| Compound | System | Method | Kinetic energy of the Si along the normal (at 43.07 fs) [eV] | Kinetic energy of the Si along the normal (at 53.1 fs) [eV] | Kinetic energy of the Si along the normal (at 66.2 fs) [eV] | Kinetic energy of the Si along the normal (at 80.64 fs) [eV] | Kinetic energy of the Si along the normal (at 100.58 fs) [eV] |
|---|---|---|---|---|---|---|---|
| β-phase Si₃N₄(0001), clean and reconstructed | recoil ejection of Si from the surface, single recoil event of 19.68 eV, Si knocked outward at 0° to the surface normal, starting 0.61 Å below the highest atom, 4 Si-N bonds to the substrate, 1.50 nm² supercell at 0 K | r2SCAN molecular dynamics | 4.14 | 2.95 | 1.87 | 1.21 | 0.88 |